optB88-vdW predicts that I_Te in Ba₂AuTe₂F₂ in P4̄m2 (1 in 8) has a density of states within about 0.4 eV of the Fermi level of 0.375 states/eV per atom. r2SCAN+SOC predicts that Ag_Au in Li₂AuSn₂ intermetallic in Fddd (1 in 6) has a density of states within about 0.4 eV of the Fermi level of 0.238 states/eV per atom. BEEF-vdW predicts that Mn_Co (site 3 of 3) in iridium cobalt silicide IrCo₇Si₈ in R3 (1 in 14) has a density of states within about 0.4 eV of the Fermi level of 0.526 states/eV per atom. HSE06 gives the hafnium niobium cobalt antimonide Hf₃Nb₃CoSb₂ in P6̄2m a density of states within about 0.4 eV of the Fermi level of 0.314 states/eV per atom. PBEsol gives V_Mg× (site 1 of 7) in Mg₁₄NiSn intermetallic in Amm2 (32-atom cell) a density of states within about 0.4 eV of the Fermi level of 0.409 states/eV per atom. PBEsol predicts that W₂GeSi₃ in Immm has a density of states within about 0.4 eV of the Fermi level of 0.164 states/eV per atom. LDA gives HfPd₁₄Al intermetallic in P4/mmm a density of states within about 0.4 eV of the Fermi level of 0.999 states/eV per atom. r2SCAN gives In_Sn in Cu₃Sn₂Bi intermetallic in P6₃/mmc (1 in 12) a density of states within about 0.4 eV of the Fermi level of 0.371 states/eV per atom. r2SCAN+rVV10 predicts that Fe_Cr in Ta₃Mo₄Cr intermetallic in P4/mmm (1 in 4) has a density of states within about 0.4 eV of the Fermi level of 0.580 states/eV per atom, a spin polarisation near the Fermi level of 4.35 %, a net spin moment of the cell of 1.906 μB and a largest spin moment on one atom of 2.523 μB. HSE06 gives Hg substituting for Ga (next to 8 Ga and 4 La) in LaScGa6 in P4/mmm (1 in 24) a density of states within about 0.4 eV of the Fermi level of 0.368 states/eV per atom. PBEsol predicts that As_Cr in A15 trichromium silicide (1 in 24) has a density of states within about 0.4 eV of the Fermi level of 0.723 states/eV per atom. r2SCAN predicts that the strontium aluminum silicide SrAlSi₂ in P3̄m1 has a density of states within about 0.4 eV of the Fermi level of 0.178 states/eV per atom. LDA predicts that the chromium antimonide Cr₁₅Sb in I4₁/amd (far pair) has a density of states within about 0.4 eV of the Fermi level of 0.951 states/eV per atom. PBEsol gives Hf_Zr (15-fold site) in zirconium cobalt germanide Zr₂CoGe₂ in C2/m (25% Hf) a density of states within about 0.4 eV of the Fermi level of 0.653 states/eV per atom. r2SCAN gives Caᵢ× in calcium palladium indium germanide Ca₃Pd₂In₃Ge in P31m (27-atom cell) a density of states within about 0.4 eV of the Fermi level of 0.398 states/eV per atom. HSE06 predicts that Cl_Se (next to 1 Mo and 2 Ti) in titanium molybdenum niobium selenide TiMo₂NbSe₈ in Pmm2 (1 in 16) has a density of states within about 0.4 eV of the Fermi level of 0.315 states/eV per atom.